Calculated properties

With r2SCAN, we obtain for substitutional B on the C site with added H near the SiO2/4H-SiC{0001} interface (6.4 Å into the 4H-SiC from interface 1, the Si face, (0001), of 4H-SiC against SiO2) (remark: one site in one model; a metastable level in HSE06; the passivant doesn't stay bonded at the defect; the same calculation in HSE06 missed its lab check) a (-1/-2) charge transition level above the VBM of 4H-SiC of 1.72 eV.